{"formula": "Sn₂Si₃Ge₅C₁₀", "sg": "C2, no. 5", "xc": "HSE06 hybrid DFT", "remark": "doubtful: it includes the strain energy of another functional's geometry", "alloy formation enthalpy from the I4̄m2 parent compounds SnSi₄C₅ and SnGe₄C₅ [meV per atom]": 10.29}